Calculated properties

FeNa2KO3 (space group Pnma, no. 62)
functional: r2SCAN+U
VB1–VB2 splitting in the spin channel of the VBM: 0.00 eV

manganese ferrocyanide (space group P-31m, no. 162)
functional: r2SCAN meta-GGA
VB1–VB2 splitting in the spin channel of the VBM: 0.00 eV

PuBa2TlF8 (space group I-4m2, no. 119)
functional: r2SCAN meta-GGA
VB1–VB2 splitting in the spin channel of the VBM: 0.25 eV
energy offset to the valence-band maximum of the other spin channel: 0.03 eV

CoMgTeO6 (space group P-31c, no. 163)
functional: r2SCAN+U
VB1–VB2 splitting in the spin channel of the VBM: 0.00 eV